Computed values

Formula; Functional; Remark; Adsorption energy from the free atom (negative if bound) [eV]
isolated Si adatom on Fe(100); r²SCAN+rVV10; not checked against measurements; -5.776
individual molybdenum adatom on the surface of monolayer 1T-PtSe2; rev-vdW-DF2; "the same calculation in r2SCAN+rVV10 missed its lab check on metal adatoms; the adatom is metastable, as it's lower once it enters or rearranges the surface"; -3.278